KRhTe₂ (P3̄m1) by rev-vdW-DF2 => hole effective mass (harmonic mean over directions) 0.634 mₑ, polycrystalline shear modulus in the Voigt-Reuss-Hill approximation 24.70 GPa, aggregate Young's modulus Y (VRH) 62.12 GPa, single-crystal elastic constant C11 88.84 GPa, single-crystal elastic constant C12 30.01 GPa
ScSbCo2O6 (R3) by HISS (remark: not the ground state) => hole effective mass (harmonic mean over directions) 3.484 mₑ, max. atomic spin moment ms 2.698 Bohr magnetons
Mg₂SiGePSb₃ (P1) by PBEsol => hole effective mass (harmonic mean over directions) 0.175 mₑ, polycrystalline shear modulus in the Voigt-Reuss-Hill approximation 20.35 GPa, aggregate Young's modulus Y (VRH) 53.72 GPa, maximum zone-centre phonon frequency ω_max of the modelled cell 428.6 cm^-1, E_mix (ref. Mg₂Si₂PSb₃ and Mg₂Ge₂PSb₃, both C2) -0.775 meV atom⁻¹, Hill-averaged Poisson ratio 0.320
K₄Na₂AsP (P6̄m2) by r2SCAN+rVV10 => hole effective mass (harmonic mean over directions) 0.903 mₑ
LiSb₃O₄Br₂ (Amm2) by r2SCAN => hole effective mass (harmonic mean over directions) 0.893 mₑ
Ba₂ScBiO₆ (R3̄) by mBEEF (remark: doubtful) => hole effective mass (harmonic mean over directions) 1.424 mₑ
PbB2HfSe6 (R-3) by PBEsol => hole effective mass (harmonic mean over directions) 0.479 mₑ, polycrystalline shear modulus in the Voigt-Reuss-Hill approximation 19.74 GPa, aggregate Young's modulus Y (VRH) 52.37 GPa, single-crystal elastic constant C11 103.1 GPa, single-crystal elastic constant C12 46.82 GPa
ordered BaS₀.₇₅Se₀.₂₅ (Pm3̄m) by PBEsol => hole effective mass (harmonic mean over directions) 0.507 mₑ, polycrystalline shear modulus in the Voigt-Reuss-Hill approximation 25.13 GPa, aggregate Young's modulus Y (VRH) 63.52 GPa, single-crystal elastic constant C11 101.3 GPa, single-crystal elastic constant C12 16.52 GPa
ScIn₂Ga₂N₅ (Imm2) by PBEsol => hole effective mass (harmonic mean over directions) 0.586 mₑ, polycrystalline shear modulus in the Voigt-Reuss-Hill approximation 60.75 GPa, aggregate Young's modulus Y (VRH) 161.2 GPa, Hill-averaged Poisson ratio 0.327, polycrystalline longitudinal sound velocity 6.296 km/s
Rb2Zn2PAs (P-6m2) by PBEsol => hole effective mass (harmonic mean over directions) 0.116 mₑ, polycrystalline shear modulus in the Voigt-Reuss-Hill approximation 25.43 GPa, aggregate Young's modulus Y (VRH) 62.02 GPa, single-crystal elastic constant C11 103.7 GPa, single-crystal elastic constant C12 30.59 GPa
SrHgF₄ (P4/nmm), 2/2 superlattice by PBEsol (remark: doubtful: two programs disagree under PBEsol) => hole effective mass (harmonic mean over directions) 3.028 mₑ
ZnInAsTe (R3m) by r2SCAN => hole effective mass (harmonic mean over directions) 0.440 mₑ
Mg₄S₂SeTe (Cm) by MS0 => hole effective mass (harmonic mean over directions) 0.444 mₑ
Sc₂Se₂Te (R3̄m) by rVV10 => hole effective mass (harmonic mean over directions) 0.267 mₑ, polycrystalline shear modulus in the Voigt-Reuss-Hill approximation 18.08 GPa, aggregate Young's modulus Y (VRH) 46.27 GPa, single-crystal elastic constant C11 86.85 GPa, single-crystal elastic constant C12 24.91 GPa
BeCd3ZnTe5 (R3m) by PBEsol => hole effective mass (harmonic mean over directions) 0.208 mₑ, polycrystalline shear modulus in the Voigt-Reuss-Hill approximation 17.48 GPa, aggregate Young's modulus Y (VRH) 46.42 GPa, single-crystal elastic constant C11 67.82 GPa, single-crystal elastic constant C12 31.14 GPa
CaZrPbO₅ (P1̄) by AM05 => hole effective mass (harmonic mean over directions) 2.242 mₑ
CsNa4H5 (C2/m) by SOGGA => hole effective mass (harmonic mean over directions) 1.228 mₑ
Ca₂AlGaSb₂O₁₀ (C2) by r2SCAN+D3(BJ) (remark: doubtful) => hole effective mass (harmonic mean over directions) 2.204 mₑ
HfSnGe₂O₈ (Cmmm) by r2SCAN+SOC => hole effective mass (harmonic mean over directions) 1.564 mₑ
vacancy-ordered double perovskite rubidium hexabromotellurate (Fm3̄m), lattice parameters set to Cs₂TeBr₆ values by PBEsol => hole effective mass (harmonic mean over directions) 1.592 mₑ
Mg₂Ge₃O₈ (C2/m) by r2SCAN => hole effective mass (harmonic mean over directions) 2.686 mₑ
Mg4AsSe2Cl (I4/mmm) by r2SCAN => hole effective mass (harmonic mean over directions) 0.572 mₑ, maximum zone-centre phonon frequency ω_max of the modelled cell 282.6 cm^-1
SrTa₂S₄O₂ (C2) by r2SCAN => hole effective mass (harmonic mean over directions) 1.015 mₑ, maximum zone-centre phonon frequency ω_max of the modelled cell 635.8 cm^-1
AgCd₂InSe₄ (Cm) by r2SCAN+D3(BJ)-ATM (remark: doubtful: the gap is so narrow that the bands may be inverted) => hole effective mass (harmonic mean over directions) 0.155 mₑ